{"compound": "YScSb", "space_group": "#129", "system": "(100) surface plane, 4.3 Å film", "method": "MS-PBEl", "remark": "doubtful: it includes the strain energy of another functional's geometry", "surface energy [J/m²]": 1.15}
{"compound": "L12 Fe3Ga", "system": "(311) surface plane, 5.4 Å film", "method": "PET-OMat-S (machine-learned potential)", "surface energy [J/m²]": 2.15}
{"compound": "PdAgF4", "space_group": "P21/c", "system": "(001) surface, 5.6 Å film", "method": "PBEsol", "surface energy [J/m²]": 0.35}
{"compound": "chalcopyrite InGaAs2", "system": "(110) surface plane, 12.5 Å film", "method": "HSE06", "surface energy [J/m²]": 0.60}
{"compound": "orthorhombic DyAlO3", "system": "(001) surface plane, 5.2 Å film", "method": "PBEsol", "surface energy [J/m²]": 1.44}
{"compound": "Mg4PtCu", "space_group": "I422", "system": "(100) surface, 12.8 Å film", "method": "PET-OMat-S (machine-learned potential)", "surface energy [J/m²]": 1.07}
{"compound": "HfVO4", "space_group": "C2/m", "system": "(100) surface, 18.1 Å film", "method": "r2SCAN+rVV10", "remark": "doubtful: it includes the strain energy of another functional's geometry", "surface energy [J/m²]": 1.25}
{"compound": "CaNiIn2", "space_group": "Cmcm", "system": "(001) surface, 11.3 Å film", "method": "HSEsol", "remark": "doubtful: it includes the strain energy of another functional's geometry", "surface energy [J/m²]": 1.31}
{"compound": "MgRh4Ge6", "space_group": "#121", "system": "(001) surface plane, 9.0 Å film", "method": "r²SCAN", "surface energy [J/m²]": 1.37}
{"compound": "La2RhSn4", "space_group": "Amm2", "system": "(010) surface, 4.6 Å film", "method": "r²SCAN", "surface energy [J/m²]": 0.97}
{"compound": "ScTiN", "space_group": "Pnma", "system": "(100) surface, 10.6 Å film", "method": "r²SCAN", "remark": "doubtful: the cells may differ in a second way, such as a distortion that only some of them made, so their differences needn't come from the stated change", "surface energy [J/m²]": 1.81}
{"compound": "TaRh2", "space_group": "Cmcm", "system": "(001) surface, 3.9 Å film", "method": "LDA", "remark": "doubtful: it includes the strain energy of another functional's geometry", "surface energy [J/m²]": 3.13}
{"compound": "Ti2Co3Ge", "space_group": "#194", "system": "(10-10) surface plane, 12.5 Å film", "method": "HISS", "remark": "doubtful: it includes the strain energy of another functional's geometry", "surface energy [J/m²]": 2.74}
{"compound": "Y6In2N", "space_group": "Fm-3m", "system": "(111) surface, 22.1 Å film", "method": "WC", "remark": "doubtful: it includes the strain energy of another functional's geometry", "surface energy [J/m²]": 1.12}
{"compound": "Pb2Sn2SeTe3", "space_group": "#12", "system": "(100) surface plane, 21.8 Å film", "method": "HSE06", "remark": "doubtful: it includes the strain energy of another functional's geometry", "surface energy [J/m²]": 0.33}
{"compound": "RhPd5", "space_group": "Cmmm", "system": "(010) surface, 11.6 Å film", "method": "rMS-RPBEl", "remark": "doubtful: it includes the strain energy of another functional's geometry", "surface energy [J/m²]": 1.61}